| crystal | space group | case | functional | remark | substitution energy [eV] |
|---|---|---|---|---|---|
| Ni6SiSb | P4/mmm | Bi substituting for Sb, 1 in 4 | r²SCAN+SOC | doubtful: it includes the strain energy of another functional's geometry | 1.56 |
| TiTe | Pnma | Br substituting for Te, 1 in 16 | SevenNet-0 (machine-learned potential) | - | 0.81 |
| NiCu7Zn4 | P-1 | Pt substituting for Cu (next to 7 Cu, 2 Ni and 3 Zn), 1 in 14 | SevenNet-0 (machine-learned potential) | - | -0.60 |
| wurtzite cadmium sulphide | No. 186 | Ge$_{Cd}$ defect, 1 of 18 replaced | optB88-vdW | doubtful: it includes the strain energy of another functional's geometry | 1.28 |
| ordered W$_{0.75}$Mo$_{0.25}$S$_{1.75}$Se$_{0.25}$ | No. 6 | Cl$_{S}$ defect (site 6 of 7), 1 of 28 replaced | r²SCAN+rVV10 | - | 1.60 |
| karrooite (MgTi2O5) | Cmcm | W substituting for Mg, 1 in 6 | HSE06 hybrid DFT | doubtful: it includes the strain energy of another functional's geometry | 5.48 |
| SnCuBa | No. 129 | Zr$_{Ba}$ defect, 1 of 8 replaced | DFT (PBEsol) | - | 0.64 |
| Li2ThAs2 | P-3m1 | Te substituting for As, 1 in 18 | rVV10 | doubtful: it includes the strain energy of another functional's geometry | 0.11 |